According to DFT-PBEsol, InAl4GaAs6 (No. 156) has a CBM effective mass of 0.09 m₀.